| formula | system | functional | remark | N 1s XPS binding energy referred to the vacuum level of the surface before adsorption and calibrated to a single measured peak [eV] | N 1s chemical shift referenced to the substrate's own N 1s line [eV] |
|---|---|---|---|---|---|
| β-Si3N4(0001) surface with 6.0 NH2 and 6.0 NH groups per nm² | N atom (in C4H14N3Zr; bonded to 2 C and Zr; one of 2 alike) of the adsorbed product of the step N-Zr(NMe2)3* + NH3 → N-Zr(NH2)(NMe2)2* + HNMe2 (earlier: Zr(NMe2)4 binds at N-H and loses NMe2 as HNMe2), surface coverage 0.67 nm⁻² | HSE06 ΔSCF on r²SCAN+rVV10 geometries | its lab check passed, but had no case like this; the product may have lower forms | 401.15 | 0.71 |